r2SCAN+rVV10 gives Na-B co-doped wurtzite ZnO with 25% Na and 25% B on the cation sites (stress-free, one quasi-random Zn24Na12B12O48 cell) a mean Born effective charge of Zn (perpendicular to c) of 2.01 e, a mean Born effective charge of Zn (along c) of 2.03 e, a mean Born effective charge of Na (perpendicular to c) of 1.04 e, a mean Born effective charge of Na (along c) of 1.09 e, a mean Born effective charge of B (perpendicular to c) of 2.30 e and a mean Born effective charge of B (along c) of 2.11 e.